Simulation summary

compound  symmetry  theory  polycrystalline shear wave velocity [km/s]  Debye temperature ΘD from the average sound velocity [K]
Al3AsSb2  P6_3mc, No. 186  LDA  2.758  307.4